formula & system & theory & remark & result \\
\hline
CH4 adsorbed on Rh(111) precovered with 4.0 CHC per nm² & 1.01 nm² cell & RPBE//rev-vdW-DF2 & the same calculation in rev-vdW-DF2 missed its lab check on clean surfaces; the surface itself rearranges & adsorption energy (negative values indicate binding) 0.07 eV; shift in adsorption energy vs. the clean surface (positive if weaker) -0.04 eV \\
EtSH adsorbed on amorphous HfO2 with 6.7 OH per nm² & intact molecule, surface coverage 0.84 nm^-2 & HSE06-D3//r²SCAN+rVV10 & not checked against measurements; one small patch, and a learned potential made the glass & E$_{ads}$ (negative for stable adsorption) -1.07 eV \\
imidazole adsorbed on TiN(111), with a full layer of NH in the places of the next N & coverage 1.08 per nm², intact & r²SCAN+rVV10 & not checked against measurements; an idealized termination & E$_{ads}$ (negative for stable adsorption) -0.45 eV \\
CoCp(CO)2 adsorbed on hydroxylated hexagonal La2O3(0001), with 10.0 OH per nm² & coverage 0.83 per nm², intact & HSE06-D3//r²SCAN+rVV10 & not checked against measurements; one of several forms of this termination; the surface is metastable, as it has a lower form; a bond of the surface opens & E$_{ads}$ (negative for stable adsorption) -1.43 eV \\